Computed values

Compound, System, Theory, Remark, Y-O bond length (min) [Å], Longest Y–O bond length [Å], Surface–adsorbate Y–C bond length [Å]
pristine bixbyite-type Y2O3(111), "surface Y atom (bonded to 5 O, and to C of the adsorbate; 0.9 Å below the adsorbate-free surface's top heavy atom) beside reacted SiMe3Cl (split into C3H9Si (on O and Y) and Cl (on Y)), surface coverage 0.52 nm⁻²", r2SCAN+rVV10, other products may be lower, 2.15, 2.42, 2.99